With B2GP-PLYP-D3(BJ)//ωB97X-D3(BJ), we obtain for gaseous RuO2(OH)2 (name: dihydroxodioxoruthenium) (remark: not checked against measurements) an EA_v of 1.49 eV, an adiabatic EA of 2.18 eV and a vertical electron detachment energy of the anion of 2.08 eV.
Calculations on gaseous TaCl3 (name: tantalum trichloride) with B2GP-PLYP-D3(BJ)//ωB97X-D3(BJ) (remark: not checked against measurements; a ground state's spin is unsure; spin-contaminated) yield an EA_v of 1.07 eV.
Calculations on gaseous Nb(NH2)2 (name: diamidoniobium) with B2GP-PLYP-D3(BJ)//ωB97X-D3(BJ) (remark: not checked against measurements; spin-contaminated) yield an EA_v of 0.23 eV, an adiabatic EA of 0.34 eV and a vertical electron detachment energy of the anion of 0.32 eV.
Calculations on gaseous PdF3 (name: palladium trifluoride) with B2GP-PLYP-D3(BJ)//ωB97X-D3(BJ) (remark: not checked against measurements) yield an EA_v of 4.30 eV and an adiabatic EA of 4.69 eV.
Calculations on gaseous TaS (name: tantalum monosulfide) with ωB97M-V//ωB97X-D3(BJ) (remark: not checked against measurements; includes a large, rough spin-orbit shift; a ground state's spin is unsure) yield an EA_v of 1.08 eV.
With ωB97M-V//ωB97X-D3(BJ), we obtain for gaseous SnF3I (name: trifluoroiodotin) (remark: not checked against measurements; probably a little low, as the bonds to iodine come out too short) an EA_v of 1.45 eV and a vertical electron detachment energy of the anion of 3.72 eV.
With B2GP-PLYP-D3(BJ)//ωB97X-D3(BJ), we obtain for gaseous CoCp (name: (cyclopentadienyl)cobalt) (remark: not checked against measurements) an EA_v of 0.76 eV.
Calculations on gaseous Co(tBu-dad) (name: (1,4-di-tert-butyl-1,4-diazabutadiene)cobalt) with PBE0-D3(BJ)//ωB97X-D3(BJ) (remark: not checked against measurements; a ground state's spin is unsure; not a one-electron transition, so may not be a spectrum's first strong band) yield an EA_v of 0.69 eV.
With ωB97M-V//ωB97X-D3(BJ), we obtain for gaseous PtO2 (name: platinum dioxide) (remark: not checked against measurements; unsure, as CCSD(T) disagrees) an EA_v of 2.77 eV and an adiabatic EA of 2.98 eV.
With B2GP-PLYP-D3(BJ)//ωB97X-D3(BJ), we obtain for gaseous OsI2 (name: osmium diiodide) (remark: not checked against measurements; probably a little low, as the bonds to iodine come out too short) an EA_v of 2.81 eV and a vertical electron detachment energy of the anion of 2.89 eV.
With ωB97M-V//ωB97X-D3(BJ), we obtain for gaseous MnCp (name: (cyclopentadienyl)manganese) (remark: not checked against measurements) an EA_v of 0.60 eV, an adiabatic EA of 0.77 eV and a vertical electron detachment energy of the anion of 1.37 eV.
Calculations on gaseous GeBr2I (name: dibromoiodogermyl radical) with PBE0-D3(BJ)//ωB97X-D3(BJ) (remark: not checked against measurements; probably a little low, as the bonds to iodine come out too short) yield an EA_v of 2.93 eV and a vertical electron detachment energy of the anion of 4.09 eV.
Calculations on gaseous LaF2 (name: lanthanum difluoride) with PBE0-D3(BJ)//ωB97X-D3(BJ) (remark: not checked against measurements) yield an EA_v of 0.90 eV.
Calculations on gaseous MoCp (name: (cyclopentadienyl)molybdenum) with B2GP-PLYP-D3(BJ)//ωB97X-D3(BJ) (remark: not checked against measurements) yield an EA_v of 0.81 eV, an adiabatic EA of 0.95 eV and a vertical electron detachment energy of the anion of 1.02 eV.
With ωB97M-V//ωB97X-D3(BJ), we obtain for gaseous MnI(CO) (name: carbonyliodomanganese) (remark: not checked against measurements; spin-contaminated; not a one-electron transition, so may not be a spectrum's first strong band; probably a little low, as the bonds to iodine come out too short) an EA_v of 1.25 eV.
With PBE0-D3(BJ)//ωB97X-D3(BJ), we obtain for gaseous PhNO2 (name: nitrobenzene) (remark: not checked against measurements) an EA_v of 0.74 eV and a vertical electron detachment energy of the anion of 1.43 eV.